Calculated properties

Crystal & System & Method & Remark & Harmonic wavenumber [cm-1] \\
\hline
α-cristobalite SiO2(101) with 4.9 single silanols per nm² & band of the rock of CH3 bonded to Si (mixed with the antisymmetric Si-C stretch of CH3 bonded to Si; the 3rd highest in wavenumber of 3 such; one mode per cell) at the reacting site before the step O-SiMe3* + WF6 → O-WF5* + SiMe3F (earlier: SiMe3(NMe2) binds at O-H and loses NMe2 as HNMe2), 1.6 nm² cell & PBEsol & such values missed their lab check in r2SCAN+rVV10 & 670 \\